First-principles data

Be3N2O6Si3 [R3] by r²SCAN -> ΔEf -2.51 eV atom⁻¹
Li4Au2Te3 [P-3m1], (0001) surface by r2SCAN+D4 -> surface energy 0.24 J/m2
La4O9Sr3 [Cc], (201) face by r²SCAN -> surface energy 0.93 J/m2
GaGeScZn [Pmmm] by r²SCAN -> calculated band gap Eg 0.00 eV
AlPt2Sr [R-3m], (0001) face by GGA-PBEsol -> surface energy 1.01 J/m2
Cu2Se4W [I-42m] by r²SCAN -> compression modulus 21 GPa
AgLiSe [R-3m] by r2SCAN+D4 -> ΔEf -0.73 eV atom⁻¹
NiMnPt2O6 [Cmmm] by r2SCAN+U -> density 9.16 g/cc, formation energy with respect to competing phases 85 meV atom⁻¹
S3Sn2Th2Y [I4/mmm] by r2SCAN+rVV10 -> density 7.73 g/cc, formation energy with respect to competing phases 61 meV atom⁻¹, E_coh per atom 5.83 eV atom⁻¹, Fermi-level density of states 0.57 per eV per atom
PtHg [P4/mmm] by r²SCAN -> ΔEf -0.01 eV atom⁻¹
AgBi8Cu7O8S6Se2 [Pm] by Meep, on r2SCAN+rVV10 with the gap of HSE06 -> wire-grid polarizer extinction ratio at 248 nm 58.0 dB, wire-grid transmission for the passed polarisation at 248 nm 40 %
FeO8TaTi2 [Cmmm] by r2SCAN+U -> largest atom-resolved magnetic moment 4.02 μB, μ0M 0.00 T, energy gain of the FM state over the most stable alternative spin configuration -8 meV per magnetic atom
I3In2Tl [P-3m1] by HSE -> calculated smallest direct band-gap energy Eg,dir 1.71 eV
In17N18Sc [R3m] by r2SCAN+rVV10 -> compression modulus 144 GPa
GaMgSbSe [Pmn2_1], (010) face by r2SCAN+rVV10 -> surface energy 0.53 J/m2
HfO4Pb2 [Pbam] by B3LYP -> volume 18.1 Å³ per atom
CuPt2Sn2 [P-3m1] by r2SCAN+rVV10 -> ΔEf -0.38 eV atom⁻¹
L11 CoPt [R-3m] by r²SCAN -> magnetic moment 1.12 μB per atom [observed: CoPt (tetragonal, P4/mmm): saturation moment per atom 1.18 μB (low temperature)]
BeN4Si2Zn [Pc] by HSE -> ΔEf -1.06 eV atom⁻¹
Be7O8Zn [Cmc2_1], temperature: 300 by r²SCAN -> lattice thermal conductivity along the c axis at 300 K (BTE, r2SCAN) 59.52 W m⁻¹ K⁻¹
HfTi2Nb4Mo [R-3m], (0001) surface by GGA-PBEsol -> surface energy 2.40 J/m2
Cu4Re6S8Te3 [R-3c] by r2SCAN with the gap of HSE06, with independent particles -> maximum principal index of refraction at λ = 1310 nm 3.31
Cs2NaO9P3 [R3] by r²SCAN -> density 3.34 g/cc, formation energy with respect to competing phases 25 meV atom⁻¹, E_coh per atom 4.96 eV atom⁻¹
Cr3Mg2O8V [R-3m] by r2SCAN+U (remark: the crystal is unstable) -> −ΔE_rxn with H2O(s) 0.22 eV per molecule